[DFT (r2SCAN)] (001)-oriented ZrWSi surface [Pnma, no. 62], 8.2 Å film: work function = 4.13 eV